Simulation summary

Crystal, Space group, Case, Theory, Remark, Result
BAl3P2As2, P3m1, "neutral Al-on-As antisite (next to 1 Al and 3 B), 32-atom cell", LDA, "doubtful: the moment doesn't fit the electron count, so bands are partly filled on this k-mesh", computed HOMO-LUMO gap 0.000 eV
Ga5AlSb6, P3m1, "Si substituting for Ga (site 4 of 5), 1 in 15", PBE, -, computed HOMO-LUMO gap 0.000 eV
Ga3PAsSb, P3m1, "Se substituting for Sb, 1 in 4", PBEsol, -, computed HOMO-LUMO gap 0.000 eV
monoclinic Al3AsIn3Sb5, Pm, -, PBEsol, -, computed HOMO-LUMO gap 0.060 eV
rhombohedral ordered Sc0.6Al0.4N, R-3m, "Hf incorporated on the Sc sublattice (site 1 of 2), 16.7% Hf doping", PBEsol, -, computed HOMO-LUMO gap 0.000 eV
orthorhombic Hg2S3SeZn2, Pmm2, -, LDA, -, computed HOMO-LUMO gap 0.038 eV
Mo2S2SeTe, P3m1, "neutral Se vacancy, 24-atom cell", r2SCAN, -, computed HOMO-LUMO gap 0.000 eV
trigonal ordered Sn0.25Si0.25Ge0.5, P3m1, "In incorporated on the Sn sublattice (site 3 of 3), 1 in every 9 substituted", r2SCAN, -, computed HOMO-LUMO gap 0.000 eV
orthorhombic ordered InAs0.75Sb0.25, Amm2, "Sn incorporated on the As sublattice (site 2 of 2), 16.7% Sn doping", PBEsol, -, computed HOMO-LUMO gap 0.000 eV
tetragonal O6Pb2TiZr, P4mm, "Bi incorporated on the Pb sublattice (site 2 of 2), 1 in every 8 substituted", LDA, -, computed HOMO-LUMO gap 0.000 eV
trigonal AlAs2In2Sb, P3m1, "Sn incorporated on the Sb sublattice, -1.6% biaxial strain in the (0001) plane (indexed on the ordered cell), 1 in 4", HSE06, -, computed HOMO-LUMO gap 0.000 eV
monoclinic As5Ga4In2Sb, Cm, -, PBE+D3(BJ), -, computed HOMO-LUMO gap 0.017 eV
VSeO4, P21/c, "Cl substituting for O (next to 1 Se and 1 V), 6.25% Cl", HSE06, -, computed HOMO-LUMO gap 0.000 eV; net μ_spin per cell 5 μB; maximum spin magnetic moment on a single atom 1.433 μB
trigonal AlGe2SbTe5, P3m1, -, vdW-DF-cx, -, computed HOMO-LUMO gap 0.000 eV
SnPb3SSe2Te, Pmmm, "neutral Te-on-S antisite, 32-atom cell", HSE06@PBE, "doubtful: the k-points may have missed a band edge, or a crossing of bands", computed HOMO-LUMO gap 0.137 eV
monoclinic HfS8Ti2Zr, P2/m, "Sc incorporated on the Ti sublattice (site 1 of 2), 1 in every 4 substituted", PBE+D3(BJ), -, computed HOMO-LUMO gap 0.000 eV
CuPt-type In0.5Ga0.5As, -, "Hg incorporated on the In sublattice, 1 in every 7 substituted", PBE, -, computed HOMO-LUMO gap 0.000 eV
GeSiN2O, Cm, "Sb substituting for Si, 1 in 6", HSE06@PBE, -, computed HOMO-LUMO gap 1.425 eV; net μ_spin per cell 1 μB; maximum spin magnetic moment on a single atom 0.191 μB
InGaSb2, P3m1, "Se substituting for Sb (site 5 of 6), 1 in 18", LDA, -, computed HOMO-LUMO gap 0.000 eV
Mn2S4Si olivine, -, "Sb incorporated on the Si sublattice, 1 in every 4 substituted", PBE, "not the ground state; doubtful: the moment doesn't fit the electron count, so bands are partly filled on this k-mesh", computed HOMO-LUMO gap 0.000 eV
rhombohedral NiPtSn2Zr2, R3m, "neutral Ni self-interstitial, simulation box of 24 atoms", PBEsol, -, computed HOMO-LUMO gap 0.000 eV
rhombohedral HgLiP, R3m, at a (111) biaxial strain of +3%, PBE+D3(BJ), -, computed HOMO-LUMO gap 0.000 eV
monoclinic As2Nb, C2/m, "neutral As antisite on the Nb site, simulation box of 36 atoms", PBE, -, computed HOMO-LUMO gap 0.000 eV
NaCdSb, Pnma, "In substituting for Cd, 1 in 8", PBEsol, -, computed HOMO-LUMO gap 0.000 eV